Computed values

crystal  symmetry  system  theory  E_f [eV]
NaSr3SiS3  P-1  V(S)× defect, sulfur chemical potential at its upper limit  DFT-r2SCAN  4.81
MnScHf3N5  R3m  V(N)× defect, nitrogen chemical potential at its upper limit  DFT-r2SCAN  3.07
GaAsS4  I-4  V(As)× defect, arsenic chemical potential at its upper limit  r²SCAN+rVV10  2.37
SrLa4Al6O16  Pm  neutral O vacancy, O-rich  DFT-r2SCAN  6.46
bismuthinite (Bi2S3)  -  V(Bi)× defect, bismuth chemical potential at its upper limit  r²SCAN+rVV10  2.99
3R-MoSe2  R3m  V(Mo)× defect, molybdenum chemical potential at its upper limit  r²SCAN+rVV10  6.13
ZrNb2C2  Fddd  V(C)× defect, carbon chemical potential at its upper limit  DFT-r2SCAN  2.15
Li3CoN2  Ibam  V(N)× defect, nitrogen chemical potential at its upper limit  DFT-r2SCAN  1.48
MnNb3O6  P6322  V(O)× defect, oxygen chemical potential at its upper limit  DFT-r2SCAN  5.25
Ir15Ga16  Fm-3m  neutral Ir vacancy, Ir-rich  DFT-r2SCAN  0.20
Ca2BeN2  I4/mmm  V(N)× defect, nitrogen chemical potential at its upper limit  DFT-r2SCAN  3.54
Hf8O15  P1  V(Hf)× defect, hafnium chemical potential at its upper limit  DFT-r2SCAN  2.69
ordered Li2Hf0.75Ti0.25N2  P-1  V(N)× defect, nitrogen chemical potential at its upper limit  DFT-r2SCAN  3.82
Li17Al17As4Se8S20  P-42m  V(Al)× defect, aluminum chemical potential at its upper limit  DFT-r2SCAN  4.78
Ir2Si  Fm-3m  neutral Ir vacancy, Ir-rich  DFT-r2SCAN  1.92
FeRh2Zn  P4/mmm  V(Fe)× defect, iron chemical potential at its upper limit  DFT-r2SCAN  3.07
NaCl-type BaTe  -  V(Te)× defect, tellurium chemical potential at its upper limit  r²SCAN+rVV10  4.46
K16Hg5Te8  P4/mmm  V(Te)× defect, tellurium chemical potential at its upper limit  r²SCAN+rVV10  2.70
NaCa3Hf4N8  R-3m  V(N)× defect, nitrogen chemical potential at its upper limit  DFT-r2SCAN  -0.35
CaSnO3  R-3  neutral O vacancy, O-rich  DFT-r2SCAN  4.76
K7BaW8O24  Pm-3m  neutral O vacancy, O-rich  DFT-r2SCAN  6.54
Pd2PtBi2Sb  P63/mmc  V(Pt)× defect, platinum chemical potential at its upper limit  r²SCAN+rVV10  0.60
TaFeOsAl  F-43m  V(Fe)× defect, iron chemical potential at its upper limit  DFT-r2SCAN  1.33
Mn3Nb7O14  Cmcm  V(O)× defect, oxygen chemical potential at its upper limit  DFT-r2SCAN  5.36